We ran r²SCAN on Rb₂TeO₃ [C2/m] (remark: has imaginary modes) and found that its high-frequency dielectric constant ε∞ is 2.67, its index of refraction (n) is 1.63, its birefringence is 0.038, its normal-incidence reflectivity from ε∞ is 0.058, its αel is 12.0 Å³ per formula unit and its highest polar longitudinal optical phonon frequency is 779 cm-1.

When NiIrTeO₆ [P3̄1c] (T = 600 K) is calculated with r2SCAN+U, the a-axis phonon thermal conductivity κph is 5.0 W/m-K, the κ_lat (b axis) is 5.0 W/m-K and the κ_lat (c axis) is 3.3 W/m-K.

When Y2Ti2O5Se2 [I4/mmm] is calculated with HSE, the high-frequency dielectric constant ε∞ is 6.22, the index of refraction (n) is 2.49, the birefringence is 0.080, the normal-incidence reflectivity from ε∞ is 0.183 and the αel is 26.4 Å³ per formula unit.

We ran HSE06 with spin–orbit coupling on electrons in CaSi2B2O8 [P-1] and found that its S at carrier concentration 1e+18 cm⁻³ and T = 300 K is -477 μV K⁻¹, its S at carrier concentration 1e+19 cm⁻³ and T = 300 K is -282 μV K⁻¹, its S at carrier concentration 1e+20 cm⁻³ and T = 300 K is -118 μV K⁻¹ and its S at carrier concentration 1e+21 cm⁻³ and T = 300 K is -46 μV K⁻¹.